Ge0.28125Si0.71875/Ge0.5Si0.5 heterostructure grown on Ge0.5Si0.5(110)
functional: HSE06+SOC
CBO (Ge0.5Si0.5 − Ge0.28125Si0.71875): 0.135 eV
VBO (Ge0.28125Si0.71875 − Ge0.5Si0.5): -0.136 eV
calculated bandgap of Ge0.28125Si0.71875: 0.993 eV
calculated bandgap of Ge0.5Si0.5: 0.991 eV

Al0.75Ga0.25As0.5P0.5/AlP0.6875As0.3125 heterostructure grown on GaAs0.5P0.5(001)
functional: HSE06+SOC
CBO (AlP0.6875As0.3125 − Al0.75Ga0.25As0.5P0.5): -0.206 eV
VBO (Al0.75Ga0.25As0.5P0.5 − AlP0.6875As0.3125): 0.240 eV
calculated bandgap of Al0.75Ga0.25As0.5P0.5: 2.04 eV
calculated bandgap of AlP0.6875As0.3125: 2.07 eV

In0.4375Ga0.5625As/GaAs on GaAs(001)
functional: HSE06+SOC
CBO (GaAs − In0.4375Ga0.5625As): 0.357 eV
VBO (In0.4375Ga0.5625As − GaAs): 0.163 eV
calculated bandgap of In0.4375Ga0.5625As: 0.784 eV
calculated bandgap of GaAs: 1.30 eV

Mg0.6875Cd0.3125S/In0.0625Al0.0625Ga0.875As heterostructure grown on GaAs(110)
functional: HSE06+SOC
remark: this method failed a lab check: barrier for electrons
CBO (In0.0625Al0.0625Ga0.875As − Mg0.6875Cd0.3125S): -0.102 eV

In0.8125Al0.125Ga0.0625As0.5625Sb0.4375/In0.8125Al0.125Ga0.0625Sb heterostructure grown on In0.3125Ga0.6875Sb(001)
functional: HSE06+SOC
CBO (In0.8125Al0.125Ga0.0625Sb − In0.8125Al0.125Ga0.0625As0.5625Sb0.4375): 0.477 eV
VBO (In0.8125Al0.125Ga0.0625As0.5625Sb0.4375 − In0.8125Al0.125Ga0.0625Sb): -0.359 eV
calculated bandgap of In0.8125Al0.125Ga0.0625As0.5625Sb0.4375: 0.228 eV
calculated bandgap of In0.8125Al0.125Ga0.0625Sb: 0.346 eV

Al0.625Ga0.375As0.5Sb0.5/InAs0.5P0.5 on InAs(001)
functional: HSE06+SOC
CBO (InAs0.5P0.5 − Al0.625Ga0.375As0.5Sb0.5): -0.840 eV
VBO (Al0.625Ga0.375As0.5Sb0.5 − InAs0.5P0.5): 0.293 eV
calculated bandgap of Al0.625Ga0.375As0.5Sb0.5: 1.20 eV
calculated bandgap of InAs0.5P0.5: 0.652 eV

GaAs/Ga0.5In0.5P heterostructure grown on GaAs(001)
functional: HSE06+SOC
CBO (Ga0.5In0.5P − GaAs): 0.175 eV
VBO (GaAs − Ga0.5In0.5P): 0.461 eV
calculated bandgap of GaAs: 1.30 eV
calculated bandgap of Ga0.5In0.5P: 1.94 eV
measured: the interface of Ga0.5In0.5P with GaAs: conduction band offset = 221 meV (Ga0.5In0.5P's edge is the higher, film, lattice-matched, from well depth fitted to low-temperature absorption spectrum, infrared intersubband absorption); the interface of In0.5Ga0.5P with GaAs: valence band offset = 0.24 eV (in size, capacitance profiling)

SrSnO3/Sr0.5Ca0.5Zr0.5Hf0.5O3 heterostructure grown on SrSn0.75Ti0.25O3(001)
functional: a dielectric-dependent hybrid+SOC
remark: this method failed a lab check: barrier for electrons
CBO (Sr0.5Ca0.5Zr0.5Hf0.5O3 − SrSnO3): 1.97 eV

ZnTe0.5S0.5/ZnTe0.1875S0.8125 heterostructure grown on GaAs(001)
functional: HSE06+SOC
CBO (ZnTe0.1875S0.8125 − ZnTe0.5S0.5): -0.275 eV
VBO (ZnTe0.5S0.5 − ZnTe0.1875S0.8125): 0.434 eV
calculated bandgap of ZnTe0.5S0.5: 2.15 eV
calculated bandgap of ZnTe0.1875S0.8125: 2.31 eV

GaAs/In0.1875Al0.8125P0.9375Sb0.0625 heterostructure grown on GaAs(001)
functional: HSE06+SOC
CBO (In0.1875Al0.8125P0.9375Sb0.0625 − GaAs): -0.103 eV
VBO (GaAs − In0.1875Al0.8125P0.9375Sb0.0625): 0.579 eV
calculated bandgap of GaAs: 1.30 eV
calculated bandgap of In0.1875Al0.8125P0.9375Sb0.0625: 1.78 eV

SrHfO3/BaSnO3 heterostructure grown on BaSnO3(001)
functional: a dielectric-dependent hybrid+SOC
remark: this method failed a lab check: barrier for electrons
CBO (BaSnO3 − SrHfO3): -3.38 eV

Ga0.375In0.625As/Ga0.4375Al0.5625As heterostructure grown on In0.375Al0.625As(001)
functional: HSE06+SOC
CBO (Ga0.4375Al0.5625As − Ga0.375In0.625As): 0.831 eV
VBO (Ga0.375In0.625As − Ga0.4375Al0.5625As): 0.275 eV
calculated bandgap of Ga0.375In0.625As: 0.557 eV
calculated bandgap of Ga0.4375Al0.5625As: 1.66 eV

Si/Si0.71875Ge0.15625Sn0.125 heterostructure grown on Si(110)
functional: HSE06+SOC
CBO (Si0.71875Ge0.15625Sn0.125 − Si): -0.214 eV
VBO (Si − Si0.71875Ge0.15625Sn0.125): -0.645 eV
calculated bandgap of Si: 1.12 eV
calculated bandgap of Si0.71875Ge0.15625Sn0.125: 0.264 eV

Al0.9375Ga0.0625As0.5625P0.4375/Al0.1875Ga0.8125As on GaAs(001)
functional: HSE06+SOC
CBO (Al0.1875Ga0.8125As − Al0.9375Ga0.0625As0.5625P0.4375): 0.209 eV
VBO (Al0.9375Ga0.0625As0.5625P0.4375 − Al0.1875Ga0.8125As): -0.589 eV
calculated bandgap of Al0.9375Ga0.0625As0.5625P0.4375: 1.91 eV
calculated bandgap of Al0.1875Ga0.8125As: 1.53 eV

GaAs/GaP0.125As0.875 heterostructure grown on GaAs(110)
functional: HSE06+SOC
CBO (GaP0.125As0.875 − GaAs): 0.0469 eV
VBO (GaAs − GaP0.125As0.875): 0.0354 eV
calculated bandgap of GaAs: 1.30 eV
calculated bandgap of GaP0.125As0.875: 1.39 eV

Sn0.125Ge0.875/Si0.875Ge0.03125Sn0.09375 heterostructure grown on Ge0.9Sn0.1(001)
functional: HSE06+SOC
CBO (Si0.875Ge0.03125Sn0.09375 − Sn0.125Ge0.875): -0.399 eV
VBO (Sn0.125Ge0.875 − Si0.875Ge0.03125Sn0.09375): 0.448 eV
calculated bandgap of Sn0.125Ge0.875: 0.280 eV
calculated bandgap of Si0.875Ge0.03125Sn0.09375: 0.329 eV

CdSe0.625S0.375/Hg0.375Mg0.625S0.6875Te0.3125 heterostructure grown on InP(001)
functional: HSE06+SOC
CBO (Hg0.375Mg0.625S0.6875Te0.3125 − CdSe0.625S0.375): 0.256 eV
VBO (CdSe0.625S0.375 − Hg0.375Mg0.625S0.6875Te0.3125): -0.413 eV
calculated bandgap of CdSe0.625S0.375: 1.55 eV
calculated bandgap of Hg0.375Mg0.625S0.6875Te0.3125: 1.39 eV

Ge0.875Si0.125/In0.1875Al0.625Ga0.1875As heterostructure grown on Ge(110)
functional: HSE06+SOC
remark: this method failed a lab check: barrier for electrons
CBO (In0.1875Al0.625Ga0.1875As − Ge0.875Si0.125): 0.211 eV

In0.4375Al0.375Ga0.1875P/GaAs0.4375P0.5625 on GaAs(001)
functional: HSE06+SOC
CBO (GaAs0.4375P0.5625 − In0.4375Al0.375Ga0.1875P): 0.0950 eV
VBO (In0.4375Al0.375Ga0.1875P − GaAs0.4375P0.5625): -0.536 eV
calculated bandgap of In0.4375Al0.375Ga0.1875P: 2.15 eV
calculated bandgap of GaAs0.4375P0.5625: 1.71 eV

β-Ga2O3/β-Ga1.75In0.25O3 heterostructure grown on β-AlIn0.5Ga0.5O3(010)
functional: a dielectric-dependent hybrid+SOC
CBO (β-Ga1.75In0.25O3 − β-Ga2O3): -0.197 eV
calculated bandgap of β-Ga2O3: 4.93 eV
calculated bandgap of β-Ga1.75In0.25O3: 4.78 eV

Al0.1875In0.8125As/AlSb0.9375As0.0625 heterostructure grown on InAs(001)
functional: HSE06+SOC
CBO (AlSb0.9375As0.0625 − Al0.1875In0.8125As): 1.13 eV
VBO (Al0.1875In0.8125As − AlSb0.9375As0.0625): -0.254 eV
calculated bandgap of Al0.1875In0.8125As: 0.589 eV
calculated bandgap of AlSb0.9375As0.0625: 1.46 eV

AlAs/Zn0.25Mg0.75S on Ge(110)
functional: HSE06+SOC
remark: this method failed a lab check: barrier for electrons
CBO (Zn0.25Mg0.75S − AlAs): 0.0108 eV

GaAs/In0.125Al0.875As0.75P0.25 on GaAs(110)
functional: HSE06+SOC
CBO (In0.125Al0.875As0.75P0.25 − GaAs): 0.0673 eV
VBO (GaAs − In0.125Al0.875As0.75P0.25): 0.566 eV
calculated bandgap of GaAs: 1.30 eV
calculated bandgap of In0.125Al0.875As0.75P0.25: 1.94 eV

Ge0.125Si0.875/Ge0.71875Si0.28125 heterostructure grown on Si(001)
functional: HSE06+SOC
CBO (Ge0.71875Si0.28125 − Ge0.125Si0.875): 0.229 eV
VBO (Ge0.125Si0.875 − Ge0.71875Si0.28125): -0.620 eV
calculated bandgap of Ge0.125Si0.875: 1.02 eV
calculated bandgap of Ge0.71875Si0.28125: 0.630 eV